Simulation summary

| compound | space group | case | functional | remark | result |
|---|---|---|---|---|---|
| gas-phase dissociative electron attachment e⁻ + InH2(hmds) → InH(hmds) + H⁻ | - | hmds: bis(trimethylsilyl)amido | PBE0-D3(BJ)//ωB97X-D3(BJ) | not checked against measurements | thermochemical reaction threshold ΔE(0 K) 2.25 eV |
| fragmentation Ta(HCl)(NH)Cl₄(a) → Ta(NH)Cl₄(a) + HCl(a) on (101̄1)-oriented ε-TaN with nitrogen termination | - | - | RPBE//rev-vdW-DF2 | a lower path, on which other bonds change too, may exist; a reactant or product has no intact minimum; further bonds break past the saddle | reaction barrier measured from the adsorbed reactant 0.69 eV |
| amorphous Ga₂O₃ | - | O atom (bonded to 3 Ga; 2.26 Å from the defect) at interstitial H (charge +1; as a hydroxyl; nearest metals Ga at 2.3 Å, Ga at 2.3 Å, Ga at 2.8 Å, Ga at 2.8 Å and Ga at 3.2 Å) | r²SCAN | such values missed their lab check; a learned potential made the glass | ¹⁷O quadrupole coupling C_Q (eQV_zz/h) 3.61 MHz; asymmetry parameter η of the electric field gradient tensor 0.60 |
| gas-phase ion-pair formation e⁻ + SiCpF2 → SiF2⁻ + Cp⁺ + e⁻ | - | - | PBE0-D3(BJ)//ωB97X-D3(BJ) | not checked against measurements | thermochemical reaction threshold ΔE(0 K) 8.96 eV |
| amorphous 1:3:2 indium-gallium-zinc oxide | - | O atom (bonded to 1 In and 2 Ga; 3.39 Å from the defect) at an O vacancy holding one H (charge -1; as H on metal; the missing O was bonded to 2 In, 1 Ga and 1 Zn; nearest metals Ga at 1.8 Å, In at 1.9 Å, Zn at 2.6 Å, In at 3.0 Å and Ga at 3.6 Å) | LAK on r²SCAN geometries | such values missed their lab check; a learned potential made the glass; it may ionize in a larger cell; metals trap two of the electrons, and in HSE06 such forms are almost never as stable as charge +1 | ¹⁷O quadrupole coupling C_Q (eQV_zz/h) 4.19 MHz |
| underdense amorphous InGaZnO₄ of density 4.75 g/cm³ | - | O atom (bonded to 2 Ga and 1 Zn; 2.92 Å from the defect) at interstitial H (charge -1; as a hydroxyl; nearest metals Ga at 2.4 Å, In at 2.5 Å, In at 2.6 Å, In at 2.8 Å and Ga at 3.0 Å) | HSE06 on r²SCAN geometries | such values missed their lab check; a learned potential made the glass; it may ionize in a larger cell; metals trap two of the electrons, and in HSE06 such forms are almost never as stable as charge +1 | ¹⁷O quadrupole coupling C_Q (eQV_zz/h) 4.64 MHz |
| (Al, F) co-substituted perovskite SrTiO₃ (1 Al on Ti sites and 1 F on O sites per 4 formula units) | - | most stable configuration found, fully relaxed, P4 symmetry, pseudocubic a ≤ b ≤ c, clamped single-domain values at 0 K | GGA-PBEsol | the same calculation in r2SCAN+rVV10 missed its lab check; the cell is polar, so this may be a frozen ferroelectric's response; omits the quantum motion that keeps real SrTiO3 non-polar | secant permittivity along b between ±1 MV/cm 99.9; ΔP_b from 0 to 1 MV/cm (E ∥ b) 8.76 μC/cm²; energy storage density at 1 MV/cm along b 3.74 J/cm³ |
| surface-hydroxylated hexagonal La₂O₃(0001) with a rearranged, OH-bearing structure, after adsorption of 5.0 × 10¹⁴ HF molecules/cm² | - | 1.20 nm² surface cell | rev-vdW-DF2//r²SCAN+rVV10 | a rebuilt layer, which a real surface needn't reach | change in vacuum level on surface modification, aligned to the potential in the slab interior 0.70 eV |
| L12 Pt₃Ga | - | crystal structure from r2SCAN | r²SCAN+SOC | the lattice has imaginary phonons at 295 K in one or more functionals | ρλ at constant λ 13.4 ×10⁻¹⁶ Ω m² |
| baddeleyite-type hafnium oxide | - | gold interstitial defect (Auᵢ), charge +2, spin 1/2, about Ci symmetry, nucleus: Hf with 7 O at 2.02 to 2.32 Å, 3.32 Å from the atom with the most spin, mean of 2 alike | r²SCAN on HSE06 geometries | this charge is never the stable one | net unpaired spin inside the atomic Voronoi polyhedron 0.000 electrons |
| zinc-blende indium phosphide | F4̄3m, cubic | oxygen atom occupying a phosphorus lattice site neighboring a cadmium atom occupying an indium lattice site (OP–CdIn), charge 0, C3v symmetry, local vibrational mode: the 2nd highest of 2, in a phonon gap | HSE06 at r²SCAN's lattice | its lab check passed, but had no case like this; the structure may be metastable in r2SCAN | vibrational wavenumber in the harmonic approximation using a cell with 64 sites and a single k point 249 1/cm |
| bcc tungsten | - | iron at a substitutional site (FeW) | r²SCAN | the same calculation in PBEsol missed its lab check | Ω_rel -3.0 Å^3; slope of the defect formation energy versus biaxial strain in the (110) plane (tensile positive) 72 meV/%; slope of defect formation energy vs. axial tensile strain, uniaxial stress in the [100] direction 28 meV/% |
| Si2N2O | Cmc21 | O on N's site next to a vacancy of N, charge -1, spin 1/2, about C1 symmetry, nucleus: Si with 1 O at 1.68 Å, 2 N at 1.76 to 1.80 Å and 1 Si at 2.36 Å, 2.36 Å from the atom with the most spin | PBEsol on HSE06 geometries | the isotropic part lacks core polarization | isotropic hyperfine constant a(²⁹Si) -149 MHz; ²⁹Si anisotropic HFCC A_aniso (A∥ = A_iso + 2A_aniso) -15.7 MHz |
| Al4 Ca1 | I4/mmm, tetragonal | aluminum self-interstitial (Alᵢ) | r²SCAN + transition-state theory with r²SCAN vibrations | this method missed its lab check on diffusion in compounds | log10 of the defect diffusion coefficient along the c axis in cm²/s at 300 °C -7.8 |
| bare Mo(110) surface | - | ordered monolayer of the thiol C11H24OS (R-SH → RS* + ½ H2, R = 11-hydroxyundecyl), grafting density 3.58 molecules/nm², 1 per simulation cell | rev-vdW-DF2 | this kind of calculation missed its lab check; such tilts were far too large | tilt angle of the tails relative to the surface normal 50 deg |
| Hf₀.₅Zr₀.₅O₂:Gd (Pca2₁, 6.25% cation-site substitution, 1.56% of O sites vacant for charge balance) | - | ε_xx = ε_yy = -3% referred to the polar phase's (111) plane, this phase's own lowest-energy orientation, one SQS realization, Hf₁₅Zr₁₅Gd₂O₆₃ | r²SCAN+rVV10 | - | cell volume per cation 32.90 Å^3; half the trace of the in-plane stress tensor (tensile positive) -12.2 GPa |
| isolated neutral Sn–W atom pair | - | lowest state found, head-on (180° c.m. scattering), c.m. energies | scalar-relativistic LDA | not checked against measurements; lacks spin-orbit coupling, which matters here | distance of closest approach at 1 eV 1.968 Å; distance of closest approach at 3 eV 1.891 Å; distance of closest approach at 10 eV 1.727 Å; distance of closest approach at 30 eV 1.511 Å; distance of closest approach at 100 eV 1.236 Å |
| wurtzite zinc oxide | P6₃mc, hexagonal | oxygen vacancy (VO), ground-state structure at each charge state q | r²SCAN | not checked against measurements | V_rel (q = +2, E_F = VBM) 14.7 Å^3; relaxation volume (charge state +2, electron reservoir at the CBM) 18.0 Å^3; ∂E^f/∂ε_biax, (001) plane, tensile ε > 0, q = +2, E_F = VBM -173 meV/%; dE^f/dε under [100] uniaxial tension, charge state +2, E_F = E_V -45 meV/% |
| amorphous ternary oxide containing indium and zinc in a mole ratio of 1 to 2 | - | Zn atom (bonded to 4 O; 3.50 Å from the defect) at an O vacancy holding two H (charge +2; as one H on metal and a hydroxyl; the missing O was bonded to 2 In and 2 Zn; nearest metals Zn at 1.9 Å, In at 2.0 Å, In at 2.3 Å, Zn at 3.0 Å and Zn at 3.5 Å) | r²SCAN | not checked against measurements; a learned potential made the glass; without the cell's charged background, about 0.2 eV higher per unit of positive charge; with the core hole its sign may differ | Zn 1s BE shift (initial state only) vs. mean Zn BE of the defect-free film 0.27 eV; Zn 1s BE shift (initial state only, same atom, defective minus pristine) 0.13 eV |
| gas-phase fragmentation of precursor ion [Zn(SiH₃)]⁻ to product ion [SiH₃]⁻ by neutral loss of Zn | - | - | ωB97M-V//ωB97X-D3(BJ) | not checked against measurements | dissociation energy at 0 K 0.48 eV |
| 3-layer stack of WSi2N4 in AbBcBbA CaAbAaC AbBcBbA stacking | - | stacking order: bottom → top, anions: uppercase | optB86b-vdW | not checked against measurements | fixed lattice constant (a = a_monolayer) 2.908 Å; layer-layer binding energy per vdW interface 27.48 meV/Å^2; electrostatic potential offset between vacuum plateaus (top minus bottom) 0.0 mV; 2D polarization P_z (+z upward, normal to the layers) 0.000 pC/m |
| isolated neutral H–Sb atom pair | - | lowest state identified, negative values mean the antimony end is negative | scalar-relativistic r²SCAN | - | electric dipole moment μ(r = 0.25 Å) -0.23 D; electric dipole moment μ(r = 0.3 Å) -0.24 D; electric dipole moment μ(r = 0.35 Å) -0.26 D; electric dipole moment μ(r = 0.4 Å) -0.29 D; electric dipole moment μ(r = 0.45 Å) -0.37 D; electric dipole moment μ(r = 0.5 Å) -0.47 D |
| dissociation of an isolated ZrHF₃ molecule into ZrF₃ and H⁻ upon capture of a free electron | - | - | ωB97M-V//ωB97X-D3(BJ) | not checked against measurements | thermochemical reaction threshold ΔE(0 K) 2.39 eV |
| AlHMe2 adsorbed on bare Si(100), with buckled dimers (p(2×2)) | - | molecular adsorbate, areal density 0.85 nm⁻² | r²SCAN+rVV10 | at best metastable, as a reacted form is lower in r2SCAN+rVV10 | substrate deformation energy E_def,sub 0.87 eV; adsorbate strain energy (distortion/interaction analysis) 2.16 eV; adsorbate-surface interaction energy E_int at the adsorbed geometry -4.55 eV; nonlocal correlation contribution to the adsorption energy (dispersion) -0.34 eV |
| bare (1̄11) surface of monoclinic ZrO₂ | - | Cl atom (bonded to Zr of the surface) of reacted Si2Cl6 (split into Cl4Si2 (on O and Zr) and 2 × Cl (on Zr)), surface coverage 0.75 nm⁻² | r²SCAN on r²SCAN+rVV10 geometries | other products may be lower | Bader effective charge of chlorine in the ground state -0.72 e; Bader charge on core-ionised Cl, counting the hole's positive charge 0.02 e; screening electrons gained by the adsorbate with the core hole (Bader count, which overstates charge transfer) 0.21 |
| a free-standing (101) film of 6 cation layers cut from rutile (P42/mnm) TiO2 | - | 2×1 cell, with 2 × (O replaced by NH) on each face per 50 Å² cell | PBEsol on r²SCAN+rVV10 geometries | not checked against measurements; sensitive to the arrangement of H | absolute vacuum-level difference between the two surfaces 0.01 eV |
| Cd3 Sc1 | P6₃/mmc, hexagonal | crystal structure from r2SCAN | r²SCAN + Boltzmann transport with a constant relaxation time | this method missed its lab check on Hall coefficients for a constant mean free path; the mean Hall coefficient's sign depends on the scattering that is assumed | ordinary low-field Hall coefficient R_H for B ∥ a at 295 K (negative for electrons) -0.785 ×10⁻¹⁰ m³/C; ordinary Hall resistivity per unit field ρ_H/B at 295 K for weak B along c (negative for electron-like conduction) 0.584 ×10⁻¹⁰ m³/C; orientation-averaged normal Hall coefficient at 295 K (low field, negative for n-type conduction) -0.328 ×10⁻¹⁰ m³/C |
| oxygen vacancy in amorphous indium–gallium–zinc oxide (In:Ga:Zn atomic ratio 1:1:2) | - | - | DD-PBE0 | a learned potential made the glass; not checked against measurements; some of its traps are shallow in r2SCAN, and may ionise in a larger cell | standard deviation of the (+2/0) charge transition level over sites 0.29 eV; standard deviation over sites of the transition level ε(+2/0), including any exothermic hop at each charge 0.35 eV; site-to-site standard deviation of the ε(+2/0) charge-transition level, both charge states at the same site 0.27 eV |
| fragmentation pathway [HfHF]⁺ → HfF + [H]⁺ (gas phase) | - | - | ωB97M-V//ωB97X-D3(BJ) | not checked against measurements | dissociation energy at 0 K 8.88 eV |
| transition structure for the gas-phase addition of SiCl₃(CH₂CH₂CH₃) to the NHSiH₂NHSiH₂ ring to form SiCl₂(CH₂CH₂CH₃)(NHSiH₂NHSiH₂Cl) | - | singlet path; second reactant: a molecular model of a silazane ring of two Si; surface modeled: silicon nitride | ωB97X-D3(BJ) | - | length of the developing silicon–chlorine bond 2.63 Å; Mayer bond order (MBO) of the Si–Cl bond being formed 0.37 |
| sandwich of m-phase HfO₂(010) between tungsten (110) slabs (oxygen content raised by 5.6 atoms per nm²) | - | O atom (bonded to 1 Al at 2.00 Å, 2 W at 2.12 to 2.33 Å and 1 Hf at 2.28 Å; bonded to the added Al; 1.8 Å into the monoclinic HfO2(010) from the electrode's outer plane) at Al on Hf's site (3.0 Å into the monoclinic HfO2(010) from the electrode's outer plane) in a stack | PBEsol ΔSCF on r²SCAN geometries | atoms' shifts narrowly missed their lab check; one small model of the interface; the oxide's binding energies are probably too high | O 1s XPS peak position in binding energy (E_F = 0, calibrated to one measured peak) 530.76 eV |
| Cl adsorbed on clean Pt(111), coverage 15.0 nm⁻² | - | removal of one surface atom as PtCl2(g), 0.80 nm² surface cell | rev-vdW-DF2//r²SCAN+rVV10 | not checked against measurements; a rebuilt layer, which a real surface needn't reach; an upper bound | removal energy at the easiest site found, with any ligands taken from the surface 2.46 eV |